First-principles data

When $\mathrm{Zn_{i}}$ in c-Si (charge +1, spin 1/2, about Td symmetry, nucleus: Si with 4 Si at 2.35 to 2.36 Å, 4.72 Å from the atom with the most spin, mean of 4 alike) is calculated with PBEsol on HSE06 geometries (remark: probably depends on the cell's size; the isotropic part lacks core polarization), the isotropic part of the ²⁹Si hyperfine tensor is -17.9 MHz and the A$_{dip}$(²⁹Si) (A∥ = A$_{iso}$ + 2A_dip) is -0.20 MHz. When a vacancy of Si next to interstitial F in 4H-SiC (P63mc) (4H polytype, charge 0, spin 3/2, on the hexagonal site of Si, about Cs symmetry, nucleus: Si with 4 C at 1.83 to 1.90 Å, 1.83 Å from the atom with the most spin, mean of 4 alike) is calculated with PBEsol on HSE06 geometries (remark: a state with opposed spins is lower; not HSE06's ground state; the isotropic part lacks core polarization), the isotropic part of the ²⁹Si hyperfine tensor is 9.06 MHz and the A$_{dip}$(²⁹Si) (A∥ = A$_{iso}$ + 2A_dip) is 0.01 MHz. We ran r2SCAN on HSE06 geometries on C on O's site next to Mg on Si's site in alpha-quartz SiO2 (P3221) (charge -1, spin 1/2, about C1 symmetry, nucleus: Si with 3 O at 1.63 to 1.65 Å and 1 C at 1.79 Å, 1.79 Å from the atom with the most spin) (remark: the isotropic part lacks core polarization) and found that its isotropic part of the ²⁹Si hyperfine tensor is 47.9 MHz and its A$_{dip}$(²⁹Si) (A∥ = A$_{iso}$ + 2A_dip) is -5.77 MHz. We ran PBEsol on HSE06 geometries on $\mathrm{H_{i}}$-$\mathrm{C_{N}}$ in β-Si$_3$N$_4$ (charge -1, spin 1/2, on the N site with 3 Si at a mean 1.74 Å, about Cs symmetry, nucleus: Si with 4 N at 1.71 to 1.73 Å, 3.11 Å from the atom with the most spin, mean of 2 alike) (remark: this charge is never the stable one; the isotropic part lacks core polarization) and found that its isotropic part of the ²⁹Si hyperfine tensor is -103 MHz and its A$_{dip}$(²⁹Si) (A∥ = A$_{iso}$ + 2A_dip) is -3.85 MHz.